Calculations on the recoil ejection of OH from the surface of clean amorphous HfO2 after addition of HF at 2.5 nm⁻² (recoil: 8.592 eV to whole OH, direction: outward normal, O-Hf bonds to surface: 3, depth of group's O below highest atom: 1.76 Å, cell: 1.19 nm², temperature: 0 K, one trajectory) with r2SCAN molecular dynamics (remark: a learned potential made the glass) yield a local moment μ(OH) (within atomic spheres, t = 5.58 fs) of 0.00 Bohr magnetons, a local moment μ(OH) (within atomic spheres, t = 11.76 fs) of 0.00 Bohr magnetons, a local moment μ(OH) (within atomic spheres, t = 19.24 fs) of 0.00 Bohr magnetons, a local moment μ(OH) (within atomic spheres, t = 27.98 fs) of 0.00 Bohr magnetons, a local moment μ(OH) (within atomic spheres, t = 36.98 fs) of 0.36 Bohr magnetons and a local moment μ(OH) (within atomic spheres, t = 48.85 fs) of 0.47 Bohr magnetons.